DFT results

When ordered TiS₁.₅Se₀.₅ (space group P3m1, #156) (fixed Mo₂S₃Se cell) is calculated with r²SCAN, the density of states within about 0.2 eV of the Fermi level is 0.269 states/eV per atom.